Mn$_4$RhCo$_3$(100) surface (space group #139), film thickness 4.0 Å
functional: HSE06
DOS within ~0.2 eV of E$_F$: 0.296 states/eV per atom
near-E$_F$ spin polarization: 17.51 %
maximum site-projected spin moment: 4.344 μB

LuSc$_3$H$_4$O$_4$Se$_4$ (space group #8)
functional: B3PW91
remark: doubtful: it includes the strain energy of another functional's geometry
LuHOSe–ScHOSe mixing energy (P21/m endmembers as reference): 4.150 meV/atom